Calculated properties

YScAl₂O₃N₂ (Cmcm) | r2SCAN meta-GGA | modulus of rigidity: 120 GPa | Young's modulus E: 303 GPa
SrMn₃Sb₂O₉ (P6₃/mcm) | r2SCAN+U | modulus of rigidity: 49 GPa | Young's modulus E: 131 GPa
SbAsTe₂Se (C2/m) | r2SCAN+rVV10 | modulus of rigidity: 18 GPa | Young's modulus E: 43 GPa
InTi2S4 (Fd-3m) | r2SCAN meta-GGA | modulus of rigidity: 30 GPa | Young's modulus E: 81 GPa
SrCr2O4 (Pmmn) | r2SCAN meta-GGA | modulus of rigidity: 62 GPa | Young's modulus E: 162 GPa
ZnBe₂Si₃N₆ (C222) | r2SCAN meta-GGA | modulus of rigidity: 162 GPa | Young's modulus E: 393 GPa
CaBe5P4 (P21/c) | r2SCAN meta-GGA | modulus of rigidity: 68 GPa | Young's modulus E: 161 GPa
Ca₃LaAs₃ (R3c) | r2SCAN+rVV10 | modulus of rigidity: 32 GPa | Young's modulus E: 80 GPa